DFT results

Within r2SCAN ΔSCF on HSE06 geometries, a Si atom (bonded to 1 H at 1.46 Å and 3 O at 1.61 to 1.64 Å; bonded to the added H; 5.1 Å into the amorphous SiO2 from the interface at the Si face (0001) of 4H-SiC) at interstitial H (charge -1; 5.3 Å into the amorphous SiO2 from the interface at the Si face (0001) of 4H-SiC) in a stack of nitrided SiO2 on the polar faces of 4H-SiC (remark: atoms' shifts narrowly missed their lab check; one small model of the interface; atoms move off their sites; the frozen core made Si's shifts 12% too large in test molecules; includes this model's interface dipole) is found to have a Si 2p binding energy minus its average over interior sites of the 4H-SiC without the defect of 1.03 eV.

A Si atom (bonded to 1 O at 1.68 Å and 3 Si at 2.32 to 2.36 Å; 1.2 Å into the Si from the interface) in a stack of nitrided SiO2 on Si(001) was studied in HSE06 ΔSCF (remark: atoms' shifts narrowly missed their lab check; one small model of the interface; the frozen core made Si's shifts 12% too large in test molecules), where its Si 2p XPS peak shift towards higher binding energy from the average position inside the elemental silicon equals 0.80 eV.